r2SCAN+rVV10 predicts that the reaction Ru(tmm)(CO)3 → C7H5O3Ru* + H* (by C-H scission; Ru(tmm)(CO)3 = tricarbonyl(trimethylenemethane)ruthenium) at a full inhibitor layer of HCOOH (bound by HCOOH → CHO2* + ½ H2; 7.6 per nm²), less one molecule per cell, on clean Ru(0001) (cell footprint 1.57 nm²) (remark: an unconfirmed saddle; the inhibitors move aside, over an unknown barrier) has a reacting C-H distance at the transition state of 1.61 Å, a reacting H-Ru distance at the transition state of 1.63 Å and a reacting C-Ru distance at the transition state of 2.13 Å.

r2SCAN+rVV10 gives the reaction HfCp(NMe2)3 → C11H22HfN3* + H* (by C-H scission; HfCp(NMe2)3 = (cyclopentadienyl)tris(dimethylamido)hafnium) at a full inhibitor layer of isopropanol (bound by iPrOH → C3H7O* + ½ H2; 4.0 per nm²), less one molecule per cell, on bare W(110) (1.48 nm² cell) (remark: an unconfirmed saddle) a reacting C-H distance at the transition state of 1.57 Å, a reacting H-W distance at the transition state of 1.84 Å and a reacting C-W distance at the transition state of 2.54 Å.